compound  space group  case  functional  remark  ionization potential [eV]
Br1 H1 K2 O1  #11  (100) slab, film thickness 12.6 Å  SG4  -  4.3
rubidium mercury thallium chloride (RbHgTlCl6)  #149  (11-20) slab, film thickness 13.6 Å  r2SCAN  -  7.7
Rh1 Sb1 Se4  #12  2D sheet, number of layers: 4  r2SCAN+D3(BJ)  -  5.6
B1 H4 K1  #137  (001) slab, film thickness 13.0 Å  r2SCAN  -  7.0
potassium rhodium selenide (KRhSe2)  #160  (11-20) slab, film thickness 9.6 Å  LDA  -  3.8
Bi2SO6  C2/c  (001) surface, 15.6 Å film  HISS  -  7.1
HfPt4S4Se6  Cm  sheet, 1 layer  HSE06+D3(BJ)  -  5.8
lithium chloride (LiCl)  -  thin (110)-oriented layer, thickness ≈ 12 Å, Ag substituted for the outermost Li  N12-SX  -  6.7
KLiPdCl6  P312  (11-20) surface, 9.4 Å film  PBEsol  -  7.2
manganese cobalt oxide (Mn2CoO6)  #12  2D sheet, 1-layer  r2SCAN+D3(BJ)  not the ground state  8.5
La1 O1 P1 Zn1  #129  (101) slab, film thickness 7.3 Å  HSE06  -  3.3
S1 Se1 Zr1  #31  2D sheet, 1-layer  TASK  -  6.4
Ba1 O1 S1 Zn1  #29  (100) slab, film thickness 9.4 Å  r2SCAN  -  4.4
BaSiSe3  C2/m  (001) surface, 10.7 Å film  rev-vdW-DF2  -  5.2
potassium manganese chloride (KMnCl3)  #127  (100) slab, film thickness 3.4 Å  PBEsol  not the ground state  4.6
ordered In0.8Al0.2As  #82  (100) slab, film thickness 19.0 Å  BEEF-vdW  -  4.8